LDA predicts that CdKRbO<sub>2</sub> in I4mm, no. 107 (remark: doubtful: it includes the strain energy of another functional's geometry) has a formation energy of -1.27 eV per atom.
GGA-PBEsol predicts that SrO<sub>4</sub> in C2/c, no. 15 has a computed band gap of 0.00 eV.
r²SCAN predicts that AlCdRbBr<sub>6</sub> in P312, no. 149 has a lowest optical phonon at the zone centre (negative if imaginary) of 36.92 cm⁻¹, a mean electronic relative permittivity of 2.950, a long-wavelength refractive index (mean over directions) of 1.718 and a birefringence (extraordinary less ordinary index) of -0.147.
GGA-PBEsol gives Ca2InSn in P4/mmm a computed band gap of 0.00 eV.